Crystal & Symmetry & Case & Method & Result & experimental value \\
\hline
Ba4Ni & Fdd2 & under biaxial strain of +2% in the (001) plane & PET-OMat-S (machine-learned potential) & V/N 53.1 Å³/atom & - \\
Cu2Sb-type MnAlGe & P4/nmm & +1% uniaxial strain along [100], other dimensions held & TASK & density of states within about 0.2 eV of the Fermi energy 0.414 states/eV per atom; DOS spin polarization near EF -31.02 %; maximum spin magnetic moment on a single atom 3.183 μB & unstrained MnAlGe (Cu2Sb type, P4/nmm): ordered moment 1.7 μB (for Mn, M(I) site) \\
W3CoNi4 & P4/mmm & - & PBEsol+DMFT & maximum PM-phase persistent d-shell moment 1.293 μB; largest equal-time local magnetic moment of any d shell 1.695 μB; ratio of the quasiparticle effective mass to the band mass 2.997 & - \\
V5CrMn6 & Immm & - & r2SCAN & calculated band gap 0.00 eV & - \\